Calculated properties

* Al₂Ga₂SSe₄Te [Pm]: DFT-LDA enthalpy of formation -0.69 eV atom⁻¹
* RuO2 [P42/mnm]: DFT-LDA (remark: without LO-TO splitting) highest Γ-point phonon frequency 740 cm⁻¹ [experimental value: highest zone-centre phonon = 716 cm⁻¹ (rutile, single crystal, B2g, highest of Raman-active modes only, Raman scattering)]
* TiMo2Ru [I4/mmm]: DFT (PBEsol) (remark: without LO-TO splitting) highest Γ-point phonon frequency 301 cm⁻¹
* Cd₂S₅Se₃Zn₆ [P3m1]: PET-OMat-S (machine-learned potential) (remark: without LO-TO splitting) highest Γ-point phonon frequency 319 cm⁻¹
* rock-salt indium(III) phosphide, -2.25% axial strain along [111] at fixed cross-section: hybrid DFT (HSE06) theoretical VBM–CBM gap 0.00 eV [experimental value: unstrained InP (F-43m): band gap = 1.35 eV (300 K)]
* AsGa₆NP₄ [R3]: DFT-LDA enthalpy of formation -0.39 eV atom⁻¹
* W₂B (ditungsten boride) [I4/mcm], under uniaxial strain of +3% in the [100] direction: DFT (PBEsol) theoretical VBM–CBM gap 0.00 eV [experimental value: unstrained W2B (I4/mcm): band gap = 0 eV (a metal, no gap)]
* Al₇As₄Sb₃ [R3m]: DFT-LDA average electron effective mass 0.10 mₑ
* AuClRb₂ [Fm-3m]: EV93 mean clamped-ion dielectric constant 3.189, polarization-averaged long-wavelength refractive index 1.786, birefringence (ne − no) 0.000
* Zn2As3Br [C2/c]: DFT (r2SCAN) mass density 5.319 g cm⁻³, mean nearest-neighbor separation 2.459 Å, unit-cell edge length a 7.821 Å, unit-cell parameter b 9.150 Å, c-axis lattice parameter 7.717 Å, interaxial angle β in the conventional cell 100.1 deg
* AlB2-type VB2 [P6/mmm], +1.5% uniaxial strain along [0001]: rSCAN theoretical VBM–CBM gap 0.00 eV [experimental value: unstrained VB2 (P6/mmm): band gap = 0 eV (a metal, no gap)]
* Ni₃PtSc₂ [R-3m]: DFT (r2SCAN) electronic density of states near the Fermi level (within about 0.2 eV) 0.709 states/eV per atom
* AlMg₂Zn₃ [R-3m]: vdW-DF2 electronic density of states near the Fermi level (within about 0.4 eV) 0.373 states/eV per atom
* CdCu₂In₂S₂Se₃ [Cm]: DFT (PBEsol) mean atomic volume 23.4 A^3/atom
* Rb2CsKAg4Te4 [C2/m]: DFT (PBEsol) compression modulus 27 GPa
* MgRh₂Si [Fm-3m]: DFT (r2SCAN) stiffness matrix element C44 85.87 GPa, Poisson's ratio (Voigt–Reuss–Hill average) 0.320, polycrystalline P-wave velocity 6.202 km s⁻¹, polycrystalline shear wave velocity 3.188 km s⁻¹, Debye characteristic temperature from elastic data 450.1 K